Simulation summary

Task: estimate the r2SCAN meta-GGA result for ZrCuAgZn [F-43m].
Answer: unscreened Drude plasma frequency ħω_p 4.05 eV, position of the lowest plasmon resonance 12.83 eV, localised surface plasmon Q factor (−ε_1/ε_2) for 633 nm light 0.09, solar-weighted absorptance of an optically thick sample 47 %, visible light transmission (VLT) through a 10 nm film 35 % and average interband ε₂ between 800 and 2500 nm 29

Task: estimate the r2SCAN meta-GGA result for AgAu3Si [Amm2].
Answer: unscreened Drude plasma frequency ħω_p 4.44 eV, minimum unscreened plasma energy over polarizations 3.55 eV, localised surface plasmon Q factor (−ε_1/ε_2) for 633 nm light 0.68, solar-weighted absorptance of an optically thick sample 30 %, visible light transmission (VLT) through a 10 nm film 25 % and bandwidth of hyperbolic dispersion 0.00 eV

Q: What does r2SCAN meta-GGA give for ZrTaGa2 [Pnma]?
A: The unscreened Drude plasma frequency ħω_p is 3.35 eV, the minimum unscreened plasma energy over polarizations is 2.83 eV, the position of the lowest plasmon resonance is 17.18 eV, the solar-weighted absorptance of an optically thick sample is 46 %, the visible light transmission (VLT) through a 10 nm film is 24 % and the bandwidth of hyperbolic dispersion is 0.00 eV.

Task: estimate the r2SCAN meta-GGA result for Pd8P2Te [C2/m].
Answer: unscreened Drude plasma frequency ħω_p 3.48 eV, minimum unscreened plasma energy over polarizations 3.05 eV, position of the lowest plasmon resonance 16.73 eV, localised surface plasmon Q factor (−ε_1/ε_2) for 633 nm light 0.35, solar-weighted absorptance of an optically thick sample 40 % and visible light transmission (VLT) through a 10 nm film 32 %

Task: estimate the r2SCAN meta-GGA result for Co3Ru [P-6m2].
Answer: unscreened Drude plasma frequency ħω_p 5.26 eV, minimum unscreened plasma energy over polarizations 2.23 eV, position of the lowest plasmon resonance 10.41 eV, localised surface plasmon Q factor (−ε_1/ε_2) for 633 nm light 0.43, solar-weighted absorptance of an optically thick sample 28 % and visible light transmission (VLT) through a 10 nm film 10 %

Q: What does r2SCAN meta-GGA give for Ti3Ta2MoB4 [Amm2]?
A: The unscreened Drude plasma frequency ħω_p is 4.05 eV, the minimum unscreened plasma energy over polarizations is 3.53 eV, the position of the lowest plasmon resonance is 22.18 eV, the solar-weighted absorptance of an optically thick sample is 45 %, the visible light transmission (VLT) through a 10 nm film is 20 % and the bandwidth of hyperbolic dispersion is 0.00 eV.

Q: What does r2SCAN meta-GGA give for Sr2MgIr3Sb4 [P-4m2]?
A: The unscreened Drude plasma frequency ħω_p is 4.09 eV, the minimum unscreened plasma energy over polarizations is 3.15 eV, the position of the lowest plasmon resonance is 15.24 eV, the localised surface plasmon Q factor (−ε_1/ε_2) for 633 nm light is 0.27, the solar-weighted absorptance of an optically thick sample is 47 % and the visible light transmission (VLT) through a 10 nm film is 52 %.

Task: estimate the r2SCAN meta-GGA result for CrZnAl2 [I4/mmm].
Answer: unscreened Drude plasma frequency ħω_p 3.77 eV, position of the lowest plasmon resonance 15.86 eV, solar-weighted absorptance of an optically thick sample 44 %, visible light transmission (VLT) through a 10 nm film 14 % and average interband ε₂ between 800 and 2500 nm 30